First-principles data

| crystal | symmetry | system | lab value | functional | result |
|---|---|---|---|---|---|
| Pd7Se2(10-4) surface | P21/c, No. 14 | - | - | r2SCAN | surface formation energy 0.93 J m⁻² |
| Sn3Bi2Te6 | R-3m, No. 166 | scheme: MBD-FI, parts: layers | - | HSE06 without dispersion (on r2SCAN+rVV10's structures) | E_exf (HSE06, no dispersion) -0.2 meV Å⁻² |
| AlPt5Mn2 | Pbam, No. 55 | - | - | r2SCAN | formation energy E_f of the most favorable swap defect between two different elements 0.41 eV |
| ZnAg2SiTeS3 | Cm, No. 8 | - | - | r2SCAN | mass density 4.87 g cm⁻³; energy relative to competing phases 104 meV/atom; E_coh 3.34 eV per atom |
| Al2Ni5Fe | Cmmm, No. 65 | - | - | r2SCAN | largest atomic magnetic moment 2.92 μB; μ_0M_s 0.54 T; modulus of the electron spin polarization P(EF) 48 %; energy by which FM order is favored over the best competing order 56 meV per magnetic atom |
| ThB2O5 | C2/c | - | ThB2O5 (monoclinic, C2/m): density 5.502 g/cm³ (calculated from lattice constants, X-ray) | r2SCAN | mass density 5.45 g cm⁻³; energy relative to competing phases 8 meV/atom; E_coh 7.24 eV per atom |
| Sr2IrZn | R3m | - | - | rev-vdW-DF2 | mass density 5.66 g cm⁻³; energy relative to competing phases -3 meV/atom; N(EF) 0.86 per eV per atom |
| Mg14HgCdO16 | P4/mmm | - | - | HSE06 | calculated band-gap energy 2.89 eV |